Simulation summary

ZnAl2O4 spinel, substitutional Zr on the Zn site (ZrZn), sublattice concentration 1/8 by HSE (remark: doubtful: the moment doesn't fit the electron count, so bands are partly filled on this k-mesh) -> calculated width of the largest electronic gap close to E_F 5.715 eV, calculated E_gap (HOMO-LUMO) 0.000 eV, total magnetization of the cell 1.75 Bohr magnetons, largest local spin magnetic moment μ_spin 1.242 Bohr magnetons
K2NiF4-type Ca2SiO4 (I4/mmm), Se substituting for O (next to 2 Si), 1 in 20 by HSE -> calculated width of the largest electronic gap close to E_F 5.243 eV, calculated E_gap (HOMO-LUMO) 5.243 eV
ordered In0.375Ga0.375Al0.25N (C222, No. 21), substitutional B on the Al site (BAl), 12.5% B substitution by optB88-vdW -> calculated width of the largest electronic gap close to E_F 1.098 eV, calculated E_gap (HOMO-LUMO) 1.098 eV
Nb4Pt5Sn5 (P1, No. 1), substitutional Al on the Pt site (AlPt) (7-fold site), sublattice concentration 1/10 by HSE (remark: doubtful: the moment doesn't fit the electron count, so bands are partly filled on this k-mesh) -> calculated width of the largest electronic gap close to E_F 0.315 eV, calculated E_gap (HOMO-LUMO) 0.000 eV, total magnetization of the cell 1.5 Bohr magnetons, largest local spin magnetic moment μ_spin 0.532 Bohr magnetons